DFT results

Compound	System	Theory	Remark	Calculated Zn p in-gap level position (minority spin, mean) relative to the valence band maximum [eV]	Calculated bottom of the minority-spin Zn p level in the gap above the valence band edge [eV]	Calculated upper edge of the minority-spin zinc p level in the band gap above the valence-band maximum [eV]	Occupation of the minority-spin Zn p level in the band gap [%]	Fraction on the zinc atom of the minority-spin Zn p level in the gap [%]
Zn-doped 3C-SiC (F-43m) with 3.12% of the C sites substituted (1.5×10²¹ cm⁻³)	periodic neutral impurities, r2SCAN lattice of the undoped host, spin-orbit coupling neglected	TASK on r²SCAN geometries	not checked against measurements; the valence band edge is ill-defined	1.87	1.61	2.16	51	29